Computed values

Formula, Space group, Case, Method, Result
NaBiHf2O6, R3, +1% uniaxial strain along [11-20], DFT-r2SCAN, total energy per atom referenced to zero strain 0.802 meV per atom; uniaxial stress (tension positive) 1.916 GPa
KCdP, P6_3/mmc, -, DFT-PBEsol, B0 33 GPa